DFT results

monoclinic HfGeSi4N8 [Pm] by SevenNet-l3i5+D3(BJ) (machine-learned potential) (remark: without LO-TO splitting) -> highest zone-center phonon 1029 cm⁻¹